DFT results

amorphous oxide of Ga and Zn in the atomic ratio 5:1, Ga atom (bonded to 5 O; 3.68 Å from the defect) at interstitial H (charge -1; as a hydroxyl; nearest metals Zn at 2.5 Å, Ga at 2.5 Å, Ga at 2.5 Å, Ga at 2.6 Å and Ga at 2.8 Å) by LAK on r2SCAN geometries (remark: such values missed their lab check; a learned potential made the glass; metals trap two of the electrons; includes a lasting rearrangement of the glass) -> gallium-71 quadrupolar coupling C_Q -16.2 MHz
amorphous Ga-Zn oxide (Ga:Zn = 2:1), Ga atom (bonded to 4 O; 3.59 Å from the defect) at an O vacancy with one H 2.8 Å away (charge -1; as H on metal; the missing O was bonded to 2 Ga and 1 Zn; the metals nearest to the vacant site are Ga at 1.5 Å, Ga at 1.5 Å, Zn at 2.6 Å, Ga at 3.5 Å and Zn at 3.5 Å) by r2SCAN (remark: such values missed their lab check; a learned potential made the glass; metals trap two of the electrons) -> gallium-71 quadrupolar coupling C_Q -30.0 MHz, asymmetry parameter η of the electric field gradient tensor 0.88